hydroxylated (-111) surface of monoclinic HfO2 with 2.3 terminal OH/nm², 2.3 bridging OH/nm² and 2.3 H2O/nm², band of the wag of OH2 bonded to Hf (mixed with the rock of OH2 bonded to Hf; the higher in wavenumber of 2 such; 3 modes per cell), 1.3 nm² cell by r2SCAN+rVV10 (remark: such values missed their lab check in r2SCAN+rVV10) => harmonic band position averaged over modes with intensities as weights 1078 1/cm, harmonic wavenumber after deuteration (H → D) 784 1/cm
H-covered Si(001)-2×1, band of the scissor of SiH2 bonded to two Si (one mode per cell) at the reacting site before the step H* + H* → H2(g) (with both atoms from the first of two neighbouring top atoms that aren't dimerised (SiH-H and GeH-H); each site atom also has an outer H), 2.4 nm² cell by r2SCAN+rVV10 => harmonic vibrational wavenumber ν̃ 911 1/cm, harmonic wavenumber after deuteration (H → D) 657 1/cm
hydroxylated α-Al2O3(0001) with terminal and bridging OH densities of 5.1 and 5.1 nm⁻², band of the bend of OH bonded to Al (mixed with the antisymmetric Al-O stretch of OH bonded to three Al; bend of OH bonded to three Al; 7 modes per cell), 1.4 nm² cell by DFT (PBEsol) (remark: such values missed their lab check in r2SCAN+rVV10) => harmonic band position averaged over modes with intensities as weights 671 1/cm
OH-terminated amorphous SiO2 (4.1 OH nm⁻²), band of the O-C stretch of CH3 bonded to O (mixed with the antisymmetric Si-O stretch of O bonded to two Si; the lower in wavenumber of 2 such; one mode per cell) at the reacting site after the step O-H* + SiPh(OMe)3 → O-SiPh(OMe)2* + MeOH, 1.5 nm² cell by r2SCAN+rVV10 (remark: such values missed their lab check in r2SCAN+rVV10; one small patch, and a learned potential made the glass; the product may have lower forms) => harmonic vibrational wavenumber ν̃ 1065 1/cm
NH2/NH-terminated β-Si3N4(0001) (6.0 NH2 nm⁻², 6.0 NH nm⁻²), band of the N-H stretch of hydrogen-bonded NH2 bonded to Mo and Si (one mode per cell) at the reacting site after the step Mo(CO)6 → Mo(CO)5* + CO, 1.5 nm² cell by DFT (PBEsol) (remark: such values missed their lab check in r2SCAN+rVV10; the product may have lower forms) => harmonic vibrational wavenumber ν̃ 3103 1/cm